First-principles data

When gaseous Ir(NH2) (name: amidoiridium) is calculated with G0W0@ωB97X-D3(BJ)//ωB97X-D3(BJ) (remark: not checked against measurements), the binding energy of occupied level 1 counted down from the HOMO, degenerate levels counted once is 7.7 eV, the binding energy of occupied level 2 counted down from the HOMO, degenerate levels counted once is 8.3 eV, the binding energy of occupied level 3 counted down from the HOMO, degenerate levels counted once is 8.6 eV, the binding energy of occupied level 4 counted down from the HOMO, degenerate levels counted once is 9.2 eV, the binding energy of occupied level 5 counted down from the HOMO, degenerate levels counted once is 9.4 eV and the binding energy of occupied level 6 counted down from the HOMO, degenerate levels counted once is 9.8 eV. We ran G0W0@ωB97X-D3(BJ)//ωB97X-D3(BJ) on gaseous Ga(O2CH) (name: (formato)gallium) and found that its binding energy of occupied level 1 counted down from the HOMO, degenerate levels counted once is 9.5 eV.